DFT results

Q: What does DFT (r2SCAN) give for tetragonal Sc2MgPt4Al intermetallic (P4/mmm)?
A: The mean Bader basin volume (Sc) is 9.5 Å³, the mean Bader basin volume (Mg) is 5.3 Å³, the mean Bader basin volume (Pt) is 24.7 Å³ and the mean Bader basin volume (Al) is 7.0 Å³.

Q: What does r²SCAN+U give for Zn2FeIrO6 (P21/c)?
A: The mean Bader basin volume (Zn) is 9.0 Å³, the mean Bader basin volume (Fe) is 7.5 Å³, the mean Bader basin volume (Ir) is 11.1 Å³ and the mean Bader basin volume (O) is 10.8 Å³.

Task: estimate the DFT (r2SCAN) result for tetragonal strontium nickel platinum silicide (Sr2NiPt3Si4) (P-4m2).
Answer: mean Bader basin volume (Sr) 16.6 Å³, mean Bader basin volume (Ni) 15.1 Å³, mean Bader basin volume (Pt) 25.1 Å³ and mean Bader basin volume (Si) 13.9 Å³

Task: estimate the r²SCAN+U result for orthorhombic lithium scandium titanium oxide (Li2ScTiO4) (Imm2).
Answer: mean Bader basin volume (Li) 2.9 Å³, mean Bader basin volume (Sc) 8.1 Å³, mean Bader basin volume (Ti) 8.1 Å³ and mean Bader basin volume (O) 13.8 Å³

Q: What does DFT (r2SCAN) give for orthorhombic barium nickel arsenide (Ba2Ni3As4) (Fmmm)?
A: The mean Bader basin volume (Ba) is 27.6 Å³, the mean Bader basin volume (Ni) is 14.6 Å³ and the mean Bader basin volume (As) is 26.6 Å³.

Task: estimate the DFT (r2SCAN) result for tetragonal scandium hafnium arsenide (Sc2HfAs3) (I4/mmm).
Answer: mean Bader basin volume (Sc) 11.0 Å³, mean Bader basin volume (Hf) 14.2 Å³ and mean Bader basin volume (As) 28.2 Å³

Q: What does r²SCAN+U give for orthorhombic gadolinium titanium oxide (GdTi2O5) (Pbam)?
A: The mean Bader basin volume (Gd) is 14.5 Å³, the mean Bader basin volume (Ti) is 7.6 Å³ and the mean Bader basin volume (O) is 13.2 Å³.

Q: What does r²SCAN+rVV10 give for monoclinic barium tin iodide (Ba3SnI2) (C2/m)?
A: The mean Bader basin volume (Ba) is 32.5 Å³, the mean Bader basin volume (Sn) is 63.3 Å³ and the mean Bader basin volume (I) is 56.8 Å³.

Task: estimate the r²SCAN+rVV10 result for monoclinic lead tin selenide (Pb2Sn3Se6) (C2/m).
Answer: mean Bader basin volume (Pb) 26.5 Å³, mean Bader basin volume (Sn) 21.7 Å³ and mean Bader basin volume (Se) 33.0 Å³

Q: What does r²SCAN+rVV10 give for MgSnN (C2/m)?
A: The mean Bader basin volume (Mg) is 5.1 Å³, the mean Bader basin volume (Sn) is 29.5 Å³ and the mean Bader basin volume (N) is 19.2 Å³.

Task: estimate the r²SCAN+U result for rhombohedral lanthanum zinc manganese oxide (La2ZnMnO6) (R-3).
Answer: mean Bader basin volume (La) 17.4 Å³, mean Bader basin volume (Zn) 7.9 Å³, mean Bader basin volume (Mn) 6.5 Å³ and mean Bader basin volume (O) 11.5 Å³

Q: What does DFT (r2SCAN) give for hexagonal barium iridium oxide (Ba2IrO6) (P63mc)?
A: The mean Bader basin volume (Ba) is 21.9 Å³, the mean Bader basin volume (Ir) is 9.4 Å³ and the mean Bader basin volume (O) is 13.1 Å³.

Q: What does r²SCAN+U give for trigonal cesium cerium molybdenum oxide (CsCeMo2O8) (P-3m1)?
A: The mean Bader basin volume (Cs) is 37.1 Å³, the mean Bader basin volume (Ce) is 19.0 Å³, the mean Bader basin volume (Mo) is 11.6 Å³ and the mean Bader basin volume (O) is 20.4 Å³.

Q: What does DFT (r2SCAN) give for monoclinic Ti3NbPd intermetallic (C2/m)?
A: The mean Bader basin volume (Ti) is 13.2 Å³, the mean Bader basin volume (Nb) is 21.6 Å³ and the mean Bader basin volume (Pd) is 21.7 Å³.

Task: estimate the DFT (r2SCAN) result for hexagonal Ba5Os2O9Br2 (P63/mmc).
Answer: mean Bader basin volume (Ba) 24.8 Å³, mean Bader basin volume (Os) 10.6 Å³, mean Bader basin volume (O) 14.0 Å³ and mean Bader basin volume (Br) 44.1 Å³

Q: What does DFT (r2SCAN) give for Cr2GeVS6 (R3)?
A: The mean Bader basin volume (Cr) is 9.7 Å³, the mean Bader basin volume (Ge) is 11.6 Å³, the mean Bader basin volume (V) is 10.3 Å³ and the mean Bader basin volume (S) is 22.2 Å³.

Q: What does r²SCAN+rVV10 give for cubic indium gallium antimonide (InGa3Sb4) (P-43m)?
A: The mean Bader basin volume (In) is 26.5 Å³, the mean Bader basin volume (Ga) is 21.0 Å³ and the mean Bader basin volume (Sb) is 37.5 Å³.

Task: estimate the DFT (r2SCAN) result for α-Mg2V2O7 (P21/c).
Answer: mean Bader basin volume (Mg) 4.7 Å³, mean Bader basin volume (V) 7.5 Å³ and mean Bader basin volume (O) 14.9 Å³

Q: What does DFT (r2SCAN) give for Y2Au2In3 (C2/m)?
A: The mean Bader basin volume (Y) is 16.9 Å³, the mean Bader basin volume (Au) is 28.1 Å³ and the mean Bader basin volume (In) is 24.2 Å³.

Task: estimate the r²SCAN+rVV10 result for orthorhombic indium tin telluride (InSn2Te3) (Immm).
Answer: mean Bader basin volume (In) 23.6 Å³, mean Bader basin volume (Sn) 25.5 Å³ and mean Bader basin volume (Te) 37.0 Å³

Q: What does r²SCAN+rVV10 give for triclinic potassium osmium oxide (KOs2O8) (P-1)?
A: The mean Bader basin volume (K) is 19.6 Å³, the mean Bader basin volume (Os) is 11.7 Å³ and the mean Bader basin volume (O) is 16.0 Å³.

Q: What does DFT (r2SCAN) give for monoclinic Sr6CuAg3 intermetallic (P21/m)?
A: The mean Bader basin volume (Sr) is 28.7 Å³, the mean Bader basin volume (Cu) is 42.1 Å³ and the mean Bader basin volume (Ag) is 50.5 Å³.

Task: estimate the r²SCAN+rVV10 result for C12H12Cl2N2O4S (P-1).
Answer: mean Bader basin volume (C) 10.3 Å³, mean Bader basin volume (H) 4.2 Å³, mean Bader basin volume (O) 16.7 Å³, mean Bader basin volume (N) 13.0 Å³, mean Bader basin volume (S) 3.6 Å³ and mean Bader basin volume (Cl) 27.7 Å³

Q: What does r²SCAN+U give for tetragonal strontium magnesium manganese oxide (SrMg30MnO32) (P4/mmm)?
A: The mean Bader basin volume (Sr) is 13.1 Å³, the mean Bader basin volume (Mg) is 4.5 Å³, the mean Bader basin volume (Mn) is 9.1 Å³ and the mean Bader basin volume (O) is 14.3 Å³.